Simulation summary

We ran DFT-HSE06 on Ge8 O47 Se1 Ti16 [P1] and found that its formation energy is -2.6 eV atom⁻¹.

We ran DFT-r2SCAN on F7 Sb1 Tl2 [P1̄] and found that its formation energy is -2.4 eV atom⁻¹.